DFT results

Within PBEsol on r²SCAN geometries, a substitutional Co impurity at the N site in TaN in P-62m (element-rich limits at μi = μi(pure element) or where a vacancy formation energy reaches zero, other compounds neglected) (remark: not checked against measurements; may not be converged with the cell's size) is found to have a Co impurity formation energy in the Ta-rich limit, referenced to bulk Co of 3.68 eV and a Co impurity formation energy in the N-rich limit, referenced to bulk Co of 6.37 eV.

The C-O pair (C_Si–O_C) in 4H-SiC (4H polytype, charge +1, spin 1/2, on the hexagonal site of C and the quasi-cubic site of Si, about Cs symmetry, nucleus: Si with 4 C at 1.87 to 1.91 Å, 2.67 Å from the atom with the most spin, mean of 2 alike) was studied in DD-PBE0 on HSE06 geometries (remark: the isotropic part lacks core polarization), where its ²⁹Si Fermi contact term equals -70.2 MHz and its ²⁹Si anisotropic hyperfine parameter b (with A∥ = a + 2b) equals -4.35 MHz.

Within HISS, near-interfacial B_i defect in a SiO2/Si3N4 stack (1.1 Å into the amorphous Si3N4 from interface 2, bonded to 1 N + 2 O at charge +3, bonded to 1 N + 1 O + 1 Si at charge -1, Fermi level at the VBM of amorphous Si3N4, against α-rhombohedral B) (remark: one site in one model; includes a wider rearrangement of the stack; its rebonding leaves an atom further out short of a bond; the defect moves or rebonds away from this site; not checked against measurements) is found to have a formation energy for a defect charge of +2 of -1.09 eV.

CH3I(a) → CH3(a) + I(a) on the Pt(111) facet was studied in RPBE//rev-vdW-DF2, where its Ea from the adsorbed reactant equals 0.86 eV and its ETS relative to the gas-phase reactant equals 0.60 eV.

Within HSE06 on r²SCAN geometries, a Zn atom (bonded to 4 O; 3.53 Å from the defect) at an O vacancy (charge +2; the missing O was bonded to 1 Ga and 3 Zn; nearest metals Zn at 1.7 Å, Zn at 2.4 Å, Ga at 2.4 Å, Zn at 3.0 Å and Ga at 3.3 Å) in a-In–Ga–Zn–O with cation ratio In:Ga:Zn = 1:1:2 (remark: such values missed their lab check; a learned potential made the glass; includes a lasting rearrangement of the glass) is found to have a ⁶⁷Zn quadrupolar coupling constant C_Q of -16.9 MHz.

A substitutional Mg impurity at the B site in h-BN in P63/mmc (at the measured lattice, charge +1, spin 1, about C3v symmetry, nucleus: N with 2 B at 1.43 Å and 1 Mg at 1.99 Å, with the most spin, mean of 3 alike) was studied in r²SCAN on HSE06 geometries, where its ¹⁴N quadrupole coupling constant e²qQ/h equals 2.77 MHz and its net spin within the atom's Voronoi cell equals 0.528 electrons.

the AcBbA BcCaB → AcBbA CaAbC slide of an α-In2Se3-type In2Te3 bilayer, upper layer fourfold side down, lower fourfold side up (stacking listed bottom to top, anions in uppercase) was studied in LDA (remark: not checked against measurements; a layer's own planes slip at some shifts, so it may keep its form only by symmetry; the LDA lacks long-range dispersion), where its interlayer binding energy per unit area equals 11.12 meV/Å^2.

Within optB88-vdW//rev-vdW-DF2, AlF3 adsorbed on Al/Ru-terminated RuAl(110) (remark: the same calculation in rev-vdW-DF2 missed its lab check) is found to have an energy of adsorption (negative = exothermic) of -1.71 eV and a formation energy referenced to solid Al and gas-phase HF and H2 of -5.77 eV.